{"formula": "ordered ferroelectric HfZrO4", "case": "diffusion of interstitial Al, +3 charge state", "xc": "RPA+ on HSE06's orbitals", "remark": "this method missed its lab check", "barrier height for migration in the [1 0 0] direction [eV]": 2.22}
{"formula": "olivine Mg2SiO4", "case": "Mg vacancy migration, ion charge: 2, path: the easiest", "xc": "r2SCAN on a learned potential's paths", "migration energy barrier [eV]": 0.81}
{"formula": "ZnSe", "case": "diffusion of interstitial Br, -1 charge state", "xc": "DFT (r2SCAN)", "energy barrier for three-dimensional migration [eV]": 0.32}
{"formula": "bixbyite In2O3", "case": "diffusion of interstitial Al, +3 charge state", "xc": "hybrid DFT (HSE06)", "energy barrier for three-dimensional migration [eV]": 1.75}
{"formula": "ordered zinc-blende SiGe", "case": "diffusion of interstitial P, +1 charge state", "xc": "DFT (r2SCAN)", "migration barrier in all three dimensions [eV]": 0.45}
{"formula": "rutile TiO2", "case": "diffusion of interstitial Au, +3 charge state", "xc": "hybrid DFT (HSE06)", "remark": "The test that the top is a first-order saddle didn't settle; this method missed its lab check", "barrier height for migration in the [0 0 1] direction [eV]": 0.93}
{"formula": "zinc-blende CdSe", "case": "diffusion of interstitial Se, path: the easiest", "xc": "HSE06 on a learned potential's paths", "migration energy barrier [eV]": 0.24}
{"formula": "fcc Ir", "sg": "Fm-3m", "case": "Ir migration by the vacancy mechanism, path: the easiest", "xc": "r2SCAN on a learned potential's paths", "migration energy barrier [eV]": 2.66}
{"formula": "LaAlO3", "sg": "R-3c", "case": "Hf migration by the interstitial mechanism, rhombohedral, charge +4", "xc": "hybrid DFT (HSE06)", "remark": "In r2SCAN a form with the displaced host atom further from the guest, or the host further rearranged, lies up to 0.5 eV below the lowest compact form", "energy barrier for three-dimensional migration [eV]": 3.47}
{"formula": "β-Ga2O3", "case": "diffusion of interstitial Si, +4 charge state", "xc": "DFT (r2SCAN)", "remark": "In r2SCAN a form with the displaced host atom further from the guest, or the host further rearranged, lies up to 0.2 eV below the lowest compact form", "ΔE_m ([0 0 1] direction) [eV]": 1.32, "E_m in the (1 0 0) plane (upper bound) [eV]": 2.55, "upper limit of the migration energy for three-dimensional diffusion [eV]": 2.88}
{"formula": "zircon-type ZrSiO4", "case": "diffusion of interstitial F, +1 charge state", "xc": "hybrid DFT (HSE06)", "remark": "At the highest saddle the closed shell isn't the lowest electronic state", "ΔE_m ([0 1 0] direction) [eV]": 2.33}
{"formula": "BAs", "case": "C migration by the interstitial mechanism, zinc-blende, charge -2", "xc": "hybrid DFT (HSE06)", "remark": "In earlier runs, with structures that HSE06 relaxed itself, its barrier was 1.44 eV, so r2SCAN's may not suit this or the later methods; this method missed its lab check", "migration energy (at least along the [0 0 1] direction) [eV]": 1.56}